Calculated properties

Cu2TeS3 [Cc] / DFT-r2SCAN / nearest-neighbour bond length d(Cu–S) 2.27 Å / nearest-neighbour bond length d(Te–S) 2.39 Å
IrTl3Na3O8 [R-3m] / DFT-r2SCAN / nearest-neighbour bond length d(Ir–O) 1.99 Å / nearest-neighbour bond length d(Tl–O) 2.30 Å / nearest-neighbour bond length d(Na–O) 2.42 Å
CuRhCoTi [Pmmm] / DFT-r2SCAN / nearest-neighbour bond length d(Co–Cu) 2.58 Å / nearest-neighbour bond length d(Ti–Rh) 2.58 Å
Ga13Ta5 [Cmmm] / DFT-r2SCAN / NN Ga–Ga separation 2.57 Å / nearest-neighbour bond length d(Ta–Ga) 2.66 Å
CoRu2Ir9 [P4/mmm] / DFT-r2SCAN / nearest-neighbour bond length d(Ru–Ir) 2.67 Å / nearest-neighbour bond length d(Co–Ir) 2.69 Å / NN Ir–Ir separation 2.69 Å
Pt2LaSr [P2_1/m] / DFT-r2SCAN / NN Pt–Pt separation 2.92 Å / nearest-neighbour bond length d(La–Pt) 3.00 Å / nearest-neighbour bond length d(Sr–Pt) 3.18 Å
MnLi5OF5 [P-6m2] / r²SCAN+U / nearest-neighbour bond length d(Li–F) 1.95 Å / nearest-neighbour bond length d(Mn–O) 1.96 Å
AmCu3SrBaO7 [Pmm2] / r²SCAN+U / nearest-neighbour bond length d(Cu–O) 1.85 Å / nearest-neighbour bond length d(Am–O) 2.37 Å / nearest-neighbour bond length d(Sr–O) 2.69 Å / nearest-neighbour bond length d(Ba–O) 2.73 Å
Cs6VP4 [P63mc] / r²SCAN+rVV10 / nearest-neighbour bond length d(V–P) 2.26 Å / nearest-neighbour bond length d(Cs–P) 3.48 Å
PbTlLiF6 [P312] / DFT-r2SCAN / nearest-neighbour bond length d(Li–F) 2.05 Å / nearest-neighbour bond length d(Tl–F) 2.17 Å / nearest-neighbour bond length d(Pb–F) 2.47 Å
AuCs3F7 [P4/mbm] / DFT-r2SCAN / nearest-neighbour bond length d(Au–F) 1.92 Å / nearest-neighbour bond length d(Cs–F) 2.92 Å
Nb3SbTe3 [P6_3/m] / r²SCAN+rVV10 / nearest-neighbour bond length d(Nb–Te) 2.77 Å / nearest-neighbour bond length d(Nb–Sb) 2.84 Å
FeCaBaSe3 [Cmcm] / r²SCAN+rVV10 / nearest-neighbour bond length d(Fe–Se) 2.42 Å / nearest-neighbour bond length d(Ca–Se) 2.87 Å / nearest-neighbour bond length d(Ba–Se) 3.25 Å
NiSbTe3 [C2/m] / r²SCAN+rVV10 / nearest-neighbour bond length d(Ni–Te) 2.58 Å / nearest-neighbour bond length d(Sb–Te) 2.87 Å
Tm2HoNa3S6 [C2/m] / DFT-r2SCAN / nearest-neighbour bond length d(Tm–S) 2.71 Å / nearest-neighbour bond length d(Ho–S) 2.73 Å / nearest-neighbour bond length d(Na–S) 2.89 Å
MnFe7(PO4)8 [Pm] / r²SCAN+U / nearest-neighbour bond length d(P–O) 1.51 Å / nearest-neighbour bond length d(Mn–O) 1.86 Å / nearest-neighbour bond length d(Fe–O) 1.92 Å
Fr3PaTe8 [I-42m] / r²SCAN+rVV10 / NN Te–Te separation 2.76 Å / nearest-neighbour bond length d(Pa–Te) 3.04 Å / nearest-neighbour bond length d(Fr–Te) 3.72 Å
Mg3In6Sn2 [P1] / DFT-r2SCAN / nearest-neighbour bond length d(Mg–In) 3.02 Å / nearest-neighbour bond length d(Mg–Sn) 3.04 Å / NN In–In separation 3.05 Å / nearest-neighbour bond length d(In–Sn) 3.06 Å
Fe4YBaO7 [P2_1] / r²SCAN+U / nearest-neighbour bond length d(Fe–O) 1.88 Å / nearest-neighbour bond length d(Y–O) 2.24 Å / nearest-neighbour bond length d(Ba–O) 2.71 Å
NaLiUF6 [P42nm] / r²SCAN+U / nearest-neighbour bond length d(Li–F) 2.04 Å / nearest-neighbour bond length d(U–F) 2.19 Å / nearest-neighbour bond length d(Na–F) 2.23 Å
PdGeBi [C2/m] / DFT-r2SCAN / nearest-neighbour bond length d(Pd–Ge) 2.52 Å / nearest-neighbour bond length d(Pd–Bi) 2.82 Å
NbI2Br2Cl [P-1] / r²SCAN+rVV10 / nearest-neighbour bond length d(Nb–Cl) 2.33 Å / nearest-neighbour bond length d(Nb–Br) 2.44 Å / nearest-neighbour bond length d(Nb–I) 2.65 Å
CaSc2HfS6 [R3] / DFT-r2SCAN / nearest-neighbour bond length d(Hf–S) 2.53 Å / nearest-neighbour bond length d(Sc–S) 2.53 Å / nearest-neighbour bond length d(Ca–S) 2.74 Å
C12H10Br2O3 [P-1] / r²SCAN+rVV10 / nearest-neighbour bond length d(C–H) 1.08 Å / nearest-neighbour bond length d(C–O) 1.21 Å / NN C–C separation 1.34 Å / nearest-neighbour bond length d(C–Br) 1.88 Å
Fe2SrCl8 [C2/c] / r²SCAN+U+rVV10 / nearest-neighbour bond length d(Fe–Cl) 2.15 Å / nearest-neighbour bond length d(Sr–Cl) 2.90 Å
Nb2Ta4Hf [Ama2] / DFT-r2SCAN / NN Nb–Nb separation 2.54 Å / NN Ta–Ta separation 2.78 Å / nearest-neighbour bond length d(Hf–Nb) 2.80 Å
VNaI4 [P-1] / r²SCAN+U+rVV10 / nearest-neighbour bond length d(V–I) 2.76 Å / nearest-neighbour bond length d(Na–I) 3.10 Å
Sc3Ga4Ge2 [P-62m] / DFT-r2SCAN / nearest-neighbour bond length d(Ga–Ge) 2.57 Å / NN Ga–Ga separation 2.67 Å / nearest-neighbour bond length d(Sc–Ga) 2.68 Å
NiHf4P [P4/mcc] / DFT-r2SCAN / NN Ni–Ni separation 2.63 Å / NN P–P separation 2.63 Å / nearest-neighbour bond length d(Hf–Ni) 2.71 Å
Ti4CoPd3 [P4/mmm] / DFT-r2SCAN / nearest-neighbour bond length d(Ti–Co) 2.56 Å / nearest-neighbour bond length d(Ti–Pd) 2.75 Å
NiCuF5 [P-1] / r²SCAN+U / nearest-neighbour bond length d(Ni–F) 1.83 Å / nearest-neighbour bond length d(Cu–F) 1.86 Å
NpKF4 [Cmmm] / DFT-r2SCAN / nearest-neighbour bond length d(Np–F) 2.42 Å / nearest-neighbour bond length d(K–F) 2.68 Å